Computed values

According to HSE, LaPdPb in P-62m has a density of states within about 0.2 eV of the Fermi energy of 0.273 states/eV per atom.
According to r²SCAN, the (110) surface of InMnI3 in C2/m (8.5 Å film) (remark: not the ground state) has a maximum atom-resolved spin moment of 4.402 μB.
According to rev-vdW-DF2, Cl1 F1 O3 Te2 in P1 has a formation enthalpy of -1.3 eV/atom.
According to MS-PBEl, the (0 1 0) facet of Cd2 Cs2 Sn1 Te4 in C2/m (d_slab = 4.6 Å) (remark: doubtful: it includes the strain energy of another functional's geometry) has a surface energy per unit area of 0.2 J m-2.
According to r²SCAN, Hf3Zr3PdSb2 in P31m has a cell parameter a of 7.791 Å and a lattice constant c of 3.690 Å.
At the PET-OMAD-S (machine-learned potential) level, Ag1 La2 Sc1 in P4mm shows a compression modulus of 39 GPa.
According to OFR2, Ag3 Al2 Cu1 in P3m1 has a density of states within about 0.4 eV of the Fermi energy of 0.296 states/eV per atom.
At the r²SCAN level, a Ni-for-Cu substitution (site 4 of 4) in Co1 Cu1 in P3m1 (with 25% nickel) shows a density of states within about 0.4 eV of the Fermi energy of 0.685 states/eV per atom, a spin polarization near the Fermi level of -54.56 %, a total spin moment ms of the cell of 7.611 μB and a maximum atom-resolved spin moment of 1.922 μB.
At the MACE-MPA-0 (machine-learned potential) level, La2 Ni1 Pd1 Zn1 in Cm shows an elastic-constant Debye temperature TD of 184.8 K.
According to HSE, Al1 Ni2 in Pnma has a density of states within about 0.4 eV of the Fermi energy of 0.382 states/eV per atom, a Hill shear modulus of 67.93 GPa, a VRH Young's modulus of 181.5 GPa, a Poisson's ratio (Voigt–Reuss–Hill average) of 0.336, an aggregate compressional wave velocity VP of 6.209 km/s and a transverse acoustic velocity vT in polycrystalline form of 3.088 km/s.
According to GGA-PBEsol, a film with its surfaces parallel to the (100) planes of I5 In4 Rb1 (~11 Å slab cut parallel to {310} of the cubic parent structure, with Tl occupying the outermost In sites) has an avg. NN distance rNN of 3.282 Å, a thickness between the outermost atoms of 9.577 Å and a distance from a substituent to the closest unsubstituted atom of the slab of 3.195 Å.
According to r2SCAN+rVV10, the (11-20) facet of ordered BaCd0.5Zn0.5OS in P3m1 (d_slab = 8.2 Å) has a surface energy per unit area of 0.6 J m-2.
According to WC, Nb1 O8 Sc2 V1 in Amm2 has a theoretical band gap of 3.3 eV.
According to LDA, neutral C in an interstitial position in Al12 Ru1 in Im-3 (26-atom supercell) has a density of states within about 0.4 eV of the Fermi energy of 0.321 states/eV per atom.
At the r2SCAN+D3(BJ) level, As substituting for Se (next to 3 Pt) in Sn3PtS6Se2 in P3m1 (1 in 6) shows a ΔE_sub of 0.9 eV.
At the LAK level, an isolated sheet of Hf1 Se4 Te1 in P2/m (3-layer-thick film) shows an average electron effective mass of 0.18 m_e.
According to HSEsol, As1 Na1 Rb2 in P6_3/mmc has a hole effective mass mh* harmonically averaged over directions of 0.869 m_e.
At the PBEsol+D3(BJ) level, Ag1 Cs1 S3 Te1 in P2_1/c (remark: doubtful: it includes the strain energy of another functional's geometry) shows a formation enthalpy of -0.5 eV/atom.
At the rVV10 level, a sheet of HgI2 in I41/amd (1 layer) shows an average electron effective mass of 0.40 m_e.
At the HSE level, Ba4 Bi3 Li1 O12 in Im-3m shows a volume of 15 A^3/atom.
According to DD-r2SCANH, As3 Ga6 P2 Sb1 in Pmm2 has a theoretical widest band gap in the vicinity of the Fermi level of 1.180 eV and a theoretical E_gap (HOMO-LUMO) of 1.180 eV.
According to r2SCAN+rVV10, ordered Cd4.5Zn6.5AlO12 in P31m (middle impurity pair) (remark: doubtful: the moment doesn't fit the electron count, so bands are partly filled on this k-mesh) has a total spin moment ms of the cell of 0.559 μB and a maximum atom-resolved spin moment of 0.023 μB.
According to HSE, CASN (CaAlSiN3) in P2_1 has a cell parameter a of 5.645 Å, a lattice constant b of 5.035 Å and a lattice constant c of 5.662 Å.
At the HISS level, an isolated sheet of ordered Hf0.5Zr0.5Se1.5Te0.5 in C2/m (3-layer-thick film) shows an electron affinity of 5.1 eV.
According to AM05, the (1 0 0) facet of Mo4 Sc3 in I4/mmm (d_slab = 4.8 Å) has a vacuum work function of 2.8 eV.
At the LDA+SOC level, the (1 1 0) facet of Fe1 Mn3 Ni2 in P4/mmm (d_slab = 4.0 Å) shows a vacuum work function of 4.6 eV.
According to r²SCAN, a neutral C-site vacancy (site 1 of 8) in C8 Mo1 Si3 Ta4 in P3m1 (48-atom supercell) has a density of states within about 0.4 eV of the Fermi energy of 0.434 states/eV per atom.
According to r2SCAN+D3(BJ), a sheet of ZrVS2Se2 in P2/m (1 layer) has a theoretical band gap of 0.0 eV.
According to HSE, the (1 0 1) facet of Ca4 In1 Sb1 in P4/mmm (d_slab = 12.9 Å) (remark: doubtful: this k-mesh is coarse for a metal) has an electron affinity of 2.3 eV.
According to PET-MAD-S 1.6 (machine-learned potential), ordered Sc1.5In0.5ZnN in Amm2 (remark: doubtful: the cell and its end members may not have kept one structure) has a mixing enthalpy with respect to Cmcm Sc2ZnN and Cmcm In2ZnN of -106.1 meV per atom.
According to r²SCAN, Au1 Cu1 Hf1 Ti1 in P4mm has a density of states within about 0.2 eV of the Fermi energy of 0.521 states/eV per atom and a Fermi velocity averaged over the Fermi surface of 4.180 10⁵ m/s.
According to mBEEF, the (10-10) surface of MgVN2 in R-3m (4.2 Å film) (remark: doubtful) has a vacuum work function of 4.4 eV.